Simulation summary

The band of the C-O stretch of CO bonded to Mo (the higher in wavenumber of 2 such; one mode per cell) at the reacting site after the step Mo(CO)6 → Mo(CO)5* + CO on (101)-oriented alpha-cristobalite SiO2 with 4.9 Q3 Si-OH surface sites per nm² (1.6 nm² cell) was studied in r2SCAN+rVV10 (remark: the product may have lower forms), where its mean bond distance of the stretching bonds equals 1.148 angstrom and its Cartesian harmonic force constant k coupling the two atoms along their bond equals 101.3 eV/Å². The band of the symmetric C-H stretch of CH3 bonded to N (3 modes per cell) at the reacting site after the step O-H* + Hf(NEtMe)4 → O-Hf(NEtMe)3* + HNEtMe on Si(100)-(2×1), with one OH and one H on each dimer, and every OH on the same side of the row (1.2 nm² cell) was studied in PBEsol (remark: the product may have lower forms), where its mean bond distance of the stretching bonds equals 1.111 angstrom.